Simulation summary

compound, space group, functional, result
Ni9CuGe2, P4/mmm, r²SCAN, spontaneous magnetization 0.27 T; spin polarization at the Fermi level -66 %
Ti3Ni3PdAs4, Pm, r²SCAN, average QTAIM charge of Ti 1.45 e; average QTAIM charge of Ni -0.16 e; average QTAIM charge of Pd -0.56 e; average QTAIM charge of As -0.83 e
CaZnV2O6, P-1, r2SCAN+U, electron DOS mass mde 7.0 m₀; conduction band effective density of states Nc at room temperature 4.6e+20 cm⁻³; ΔE to next CB (same spin) 0.01 eV; energy offset to the CBM of the other spin channel 0.74 eV; effective mass of holes 4.8 m₀; density-of-states mass md* for holes 4.4 m₀
ordered ScZr0.5Ti0.5N2, P2/m, r²SCAN, modulus of rigidity (G) 181 GPa; E 435 GPa; Poisson's ratio 0.20; ρ 5.36 g/cm³; bulk modulus 243 GPa; elastic anisotropy (universal index) 0.01
ZrMn2Si2, I4/mmm, r²SCAN, average QTAIM charge of Zr 1.61 e; average QTAIM charge of Mn 0.14 e; average QTAIM charge of Si -0.94 e
Rb2NaCmF6, I4/m, r²SCAN, closest curium–fluorine separation 2.26 angstrom; nearest-neighbour Na–F distance 2.28 angstrom; nearest-neighbour Rb–F distance 2.89 angstrom
Ca2MnAlSe5, Cmc21, r²SCAN, average QTAIM charge of Ca 1.52 e; average QTAIM charge of Mn 1.19 e; average QTAIM charge of Al 2.24 e; average QTAIM charge of Se -1.29 e
AuInS2, P2/c, r²SCAN, conduction-band effective mass 12° off the bc-plane normal 0.19 m₀; effective mass mn* for electrons 12° away from the c axis 0.26 m₀; conduction-band effective mass along b 0.47 m₀
HfSbS, C2/m, r²SCAN, Drude plasma frequency 4.25 eV; rms Fermi velocity ⟨v_F²⟩^(1/2) 7.42 ×10⁵ m/s; resistivity–mean free path product (ρλ) 22.7 ×10⁻¹⁶ Ω m²; plasma frequency along the direction where it is lowest 1.61 eV; Drude plasma energy (maximum over directions) 5.44 eV; resistivity scaling figure of merit ρλ for the best axis 15.9 ×10⁻¹⁶ Ω m²
Ba3ScAs3, P21/c, r2SCAN+rVV10, band center ε_4p − E_VBM of occupied As states -0.88 eV
TaAl4, I4/m, r²SCAN, size of the Al NMR quadrupolar coupling CQ 8.98 MHz; maximum aluminum nuclear quadrupole resonance (NQR) frequency 2.47 MHz
YScGe2O7, C2, r²SCAN, 4d-projected electron count per Y site in the occupied bands 1.1; band center ε_4d − E_VBM of occupied Y states -2.38 eV; 3d-projected electron count per Sc site in the occupied bands 1.1; band center ε_3d − E_VBM of occupied Sc states -2.35 eV; 4s-projected electron count per Ge site in the occupied bands 0.5; band center ε_4s − E_VBM of occupied Ge states -6.70 eV